Simulation summary

| compound | space group | system | method | remark | result |
|---|---|---|---|---|---|
| InCuPdZr | P4$_{2}$/mmc | - | PET-OMAD-S (machine-learned potential) | - | volume per atom 16.8 Å^3/atom |
| CaRhFeGe2 | I-4m2 | - | PET-OMat-S (machine-learned potential) | - | Voigt–Reuss–Hill shear modulus 52.36 GPa; Hill Young's modulus E$_{H}$ 134.6 GPa; elastic modulus C$_{11}$ 182.0 GPa; elastic modulus C$_{12}$ 68.04 GPa; elastic modulus C$_{13}$ 73.93 GPa; elastic modulus C$_{33}$ 148.5 GPa |
| beta-silicon nitride | - | -2.4% uniaxial strain along [0001] | r2SCAN+rVV10 | doubtful | hole effective mass (harmonic mean over directions) 1.208 m_e |
| RhAl | C2/m | - | LDA | - | electronic density of states near the Fermi level (within about 0.2 eV) 0.520 states/eV per atom |